First-principles data

amorphous silicon boron oxynitride (Si0.91B0.09O1.327N0.419)
functional: r²SCAN
remark: a learned potential made the glass
static relative permittivity ε_r: 4.730